First-principles data

With HSE06 hybrid DFT, we obtain for an O vacancy near the interface of SiO2 on Si3N4 (2.7 Å into the amorphous SiO2 from interface 1, at a site bonded to 2 Si) (remark: one site in one model; this method missed its lab check) an a_iso (29Si, atom with the most spin, q = -1) of -1283.5 MHz.
With PBEsol at r²SCAN's lattice, we obtain for an aluminum–hydrogen defect pair (Al_Hf–Hᵢ) in monoclinic HfO₂ (charge state -2, C1 symmetry) a ⟨d(H–Hf)⟩ over 2 Hf neighbors of the defect H of 2.094 angstrom and a ⟨d(Al–O)⟩ over 2 O neighbors of the defect Al of 1.892 angstrom.